First-principles data

LaAu$_2$Ag$_2$ (space group No. 139), (100)-oriented surface, 4.0 Å thick by DFT (PBEsol) → DOS within ~0.2 eV of E$_F$ 0.806 states/eV per atom
ScHfCo$_2$ (space group No. 123), (110)-oriented surface, 6.6 Å thick by DFT-LDA (remark: doubtful) → DOS within ~0.2 eV of E$_F$ 0.790 states/eV per atom